First-principles data

Crystal  Case  Method  Remark  Result
H_i in a-In-W-O (In:W = 5:1)  165-atom sample no. 1  r²SCAN  a learned potential made the glass; not checked against measurements; the RPA puts such levels lower in energy  (+1/-1) transition level below the conduction band minimum (most stable site for each charge state, hydride only for charge -1) -0.85 eV; E_C − ε(+1/-1) with each charge state at its lowest-energy site -0.34 eV
La-doped HfO2/SiO2 on Si(001)  O atom (bonded to 2 Si at 1.64 Å with an angle of 142°; 2.1 Å from the defect's centre; at the Si/SiO2 interface at the channel's lower face) at a Si dangling bond (backed by two Si and one O) with added Cl (charge 0; 0.4 Å into the amorphous SiO2 from the Si/SiO2 interface at the channel's lower face) in a stack  r²SCAN ΔSCF on HSE06 geometries  atoms' shifts narrowly missed their lab check; one small model of the interface  ΔBE (O 1s, same atom, with defect minus without) 0.06 eV